With r2SCAN meta-GGA, we obtain for Ti2Be17 [P6_3/mmc] an imaginary part of the dielectric constant due to interband transitions at 0.5 eV of 60, an imaginary part of the dielectric constant due to interband transitions at 0.75 eV of 42, an imaginary part of the dielectric constant due to interband transitions at 1 eV of 32, an imaginary part of the dielectric constant due to interband transitions at 1.25 eV of 28, an imaginary part of the dielectric constant due to interband transitions at 1.5 eV of 25 and an imaginary part of the dielectric constant due to interband transitions at 2 eV of 18.
Calculations on URh6Si4 [P-6m2] with r2SCAN meta-GGA yield a CIELAB lightness L* of 78, a CIELAB a* of 2, a b* of 4 and a C*ab of 5.
Calculations on Mg2NiRhP2 [Ibam] with r2SCAN meta-GGA yield a minimum nickel–phosphorus bond distance d_min of 2.32 Å, a minimum rhodium–phosphorus bond distance d_min of 2.44 Å and a minimum magnesium–phosphorus bond distance d_min of 2.59 Å.
Calculations on KNa2Tl3Br6 [C2/m] with HSE06 hybrid DFT yield a calculated minimum direct band gap of 3.91 eV, a calculated band gap with SOC of 3.63 eV and a calculated lowest direct bandgap including spin-orbit interaction of 3.70 eV.